mBEEF gives ScGa$_{2}$AlN$_{4}$ in Amm2, orthorhombic (-0.75% uniaxial deformation along [100]) an energy difference ΔE with respect to the unstrained lattice of 7.436 meV per atom and a uniaxial stress (tension positive) of -1.980 GPa.
PBEsol gives MgLi$_{2}$SiTe$_{4}$ in I$\bar{4}$2m, tetragonal (-2% uniaxial deformation along [100]) an energy difference ΔE with respect to the unstrained lattice of 0.701 meV per atom and a uniaxial stress (tension positive) of -0.368 GPa.
PET-OMAD-S+D3(BJ) (machine-learned potential) gives CdI2-type SiS2 in P-3m1 (+1.5% uniaxial strain along [11-20]) an energy difference ΔE with respect to the unstrained lattice of 2.224 meV per atom and a uniaxial stress (tension positive) of 2.845 GPa.
r2SCAN predicts that Pb$_{3}$MgSe$_{2}$Te$_{2}$ in R3m, rhombohedral (+2% (10$\bar{1}$0) biaxial strain, out-of-plane dimension fixed) has an energy difference ΔE with respect to the unstrained lattice of 6.540 meV per atom and a mean biaxial stress (tension positive) of 1.520 GPa.
PET-OMAD-S (machine-learned potential) predicts that TaMo$_{5}$ in Cmmm, orthorhombic ((001) in-plane biaxial strain of -1%) has an energy difference ΔE with respect to the unstrained lattice of 3.418 meV per atom and a mean biaxial stress (tension positive) of -3.564 GPa.
SevenNet-l3i5+D3(BJ) (machine-learned potential) gives ordered Cd$_{0.6}$Hg$_{0.4}$S in R3m, rhombohedral (-3% uniaxial deformation along [0001]) an energy difference ΔE with respect to the unstrained lattice of 3.522 meV per atom and a uniaxial stress (tension positive) of -1.401 GPa.
PET-OMAD-S (machine-learned potential) predicts that wolframite-type magnesium tungstate ((001) in-plane biaxial strain of +2%) has an energy difference ΔE with respect to the unstrained lattice of 6.315 meV per atom and a mean biaxial stress (tension positive) of 4.424 GPa.
AM05 predicts that TiPtSi in F$\bar{4}$3m, cubic ((001) in-plane biaxial strain of -0.5%) has an energy difference ΔE with respect to the unstrained lattice of 0.654 meV per atom and a mean biaxial stress (tension positive) of -1.098 GPa.